DFT results

Si4O5N2-covered Si(001), Si atom (bonded to 1 S at 2.13 Å and 3 Si at 2.31 to 2.34 Å; bonded to the added S; 1.3 Å into the Si from the interface) at a Si dangling bond (backed by three Si, a model of the Pb1 centre) with added SH (charge 0; 0.4 Å into the Si from the interface) in a stack | HSE (remark: one small model of the interface) | intrinsic-atomic-orbital (IAO) charge of Si (ground state) 0.09 e
commensurately grown Si0.5Ge0.5 on the (001) surface of silicon, Si atom (bonded to 4 Si at 2.34 to 2.60 Å; 2.1 Å from the defect's centre; 7.7 Å into the Si0.5Ge0.5 from the other interface) at a Ge vacancy (charge -2; 7.8 Å into the Si0.5Ge0.5 from the interface) in a stack | HSE (remark: one small model of the interface) | intrinsic-atomic-orbital (IAO) charge of Si (ground state) -0.06 e
nitrided SiO2 on 4H-SiC(11-20), Si atom (bonded to 4 O at 1.60 to 1.64 Å; 6.0 Å from the defect's centre; 3.5 Å into the amorphous SiO2 from the interface) at interstitial H (charge +1; 0.1 Å into the amorphous SiO2 from the interface) in a stack | HSE (remark: one small model of the interface) | intrinsic-atomic-orbital (IAO) charge of Si (ground state) 1.86 e
Si2N2O-covered Si(001), Si atom (bonded to 2 O at 1.58 to 1.66 Å and 2 N at 1.72 to 1.87 Å; 2.5 Å from the defect's centre; 1.4 Å into the amorphous Si2N2O from the interface) at a Si dangling bond (backed by two N and one O) (charge +1; 3.6 Å into the amorphous Si2N2O from the interface) in a stack | HSE (remark: one small model of the interface) | intrinsic-atomic-orbital (IAO) charge of Si (ground state) 1.67 e
HfO2/SiO2 on Si0.75Ge0.25(001) pseudomorphically strained to Si, Si atom (bonded to 1 O at 1.67 Å, 1 C at 1.86 Å, 1 Si at 2.32 Å and 1 Ge at 2.33 Å; bonded to the added C; 0.7 Å into the Si0.75Ge0.25 from the Si0.75Ge0.25/SiO2 interface at the channel's upper face) at a Si dangling bond (backed by one Ge, one O and one Si) with added CH3 (charge 0; 0.2 Å into the amorphous SiO2 from the Si0.75Ge0.25/SiO2 interface at the channel's upper face) in a stack | HSE (remark: one small model of the interface; the alloy is an ordered stand-in) | intrinsic-atomic-orbital (IAO) charge of Si (ground state) 0.87 e